Simulation summary

| Crystal | Symmetry | Functional | K_0 [GPa] |
|---|---|---|---|
| Nb2Cu3O8 | P-1 | r²SCAN | 118 |